First-principles data

We ran r2SCAN on LiCo₃Al₄ (#229) and found that its average vacancy-set energy is 0.86 eV.